Computed values

At the r²SCAN+rVV10 level, the ligand transfer F* + B(CH3)3 → CH3* + BF(CH3)2, which hands CH3 to a top Mg atom (originally bonded to 5 F) on MgF2(110) facet (1.58 nm² surface cell) (remark: the product has a lower form) shows a length of the C–Mg bond formed in the reaction, in the product geometry of 2.38 angstrom.